Calculated properties

Calculations on Ta4Sr2Ca3Ba3O18 (P-6) with LDA (remark: doubtful: it includes the strain energy of another functional's geometry) yield a ΔH_mix relative to Ba3SrTa2O9 (P63/m) and Ca3SrTa2O9 (P63/m) of 32.14 meV/atom.